Simulation summary

Si0.5Ge0.5(100)-(2×1), with one Cl on each dimer atom, etch step Cl2(g) → Cl (on the site's neighbour Ge and the site's own Ge) + Cl (on the site's own Ge), with the surface's Ge-Ge parted (the first reaction of Cl2 near the Ge-Si back bond of (*Ge)(*Si)GeCl2; once the site has reacted with 1 Cl2), at a site with one Ge that starts bonded to Cl at 2.18, Cl at 2.27, Si at 2.44 and Ge at 2.52 Å, 1.22 nm² cell; rev-vdW-DF2//r²SCAN+rVV10 (remark: r2SCAN+rVV10 missed its lab check on barriers; another bond may react more easily; includes the strain of a crowded layer; one random arrangement of the alloy); activation barrier relative to the adsorbed reactants: 0.47 eV; barrier height relative to the separated reactants: 0.25 eV; backward barrier: 1.94 eV; overall reaction barrier, taken as the greatest climb from any state to one after it: 0.47 eV